DFT results

[LDA] RbK2F3 (space group Immm): mean electron effective mass = 0.52 electron masses
[WC] Ga2SSeTe (space group Cc, monoclinic): mean electron effective mass = 0.54 electron masses
[r²SCAN] ScGe2SbSeS4 (space group Cm): mean electron effective mass = 0.42 electron masses
[GGA-PBEsol] MgO6Sn2Zn (space group Imm2, orthorhombic): mean electron effective mass = 0.27 electron masses
[LDA] InScO3 (space group R3c): mean electron effective mass = 0.40 electron masses
[HSE] MgTaIrZn (space group F-43m): mean electron effective mass = 0.47 electron masses
[r²SCAN+D3(BJ)] CaThI4Br2 (space group C2): mean electron effective mass = 1.69 electron masses
[LDA] CsLiMgTe2 (space group I-4m2, tetragonal): mean electron effective mass = 0.20 electron masses